Calculated properties

formula & symmetry & system & theory & remark & enthalpy of formation [eV per atom] \\
\hline
intermetallic Ni4AgCuSn2 & P4/mmm & - & SevenNet-l3i5 (machine-learned potential) & doubtful: it relaxed to a cell whose proportions differ from the given one's by over 8% & -0.12 \\
intermetallic Ru2Co3Ni3 & P-4m2 & - & PET-OMat-S (machine-learned potential) & - & 0.16 \\
silver bismuth fluoride (AgBiF4) & R-3m & - & r²SCAN+D3(BJ) & - & -2.06 \\
barium zirconium ruthenium oxide (Ba2ZrRuO6) & Fm-3m & - & MACE-MPA-0 (machine-learned potential) & - & -2.66 \\
InGa3P3Sb & Pmm2 & - & DFT-r2SCAN & doubtful: it includes the strain energy of another functional's geometry & -0.35 \\
In4As3P & P-43m & - & DFT (LDA) & - & -0.20 \\
beryllium cadmium mercury telluride (BeCd2HgTe4) & Pm & - & AM05 & doubtful: it includes the strain energy of another functional's geometry & -0.20 \\
AgCuAl & I4mm & - & MS2 & doubtful: it includes the strain energy of another functional's geometry & -0.13 \\
terbium cobalt silicide (Tb2CoSi2) & C2/m & - & DFT-PBE & - & -0.75 \\
cesium hafnium fluoride (CsHfF3) & Pm-3m & - & SCAN & doubtful: it includes the strain energy of another functional's geometry & -2.56 \\
ZrTiSi2O8 & P321 & P321 ordering, 100% unlike pairs & DFT-PBE & - & -2.94 \\
IrCoNi2Si8 & Cm & - & DFT-PBE & - & -0.44 \\